DFT results

r²SCAN+rVV10 predicts that the Hg2Pd (010) surface in Cmmm has a work function of 4.23 eV.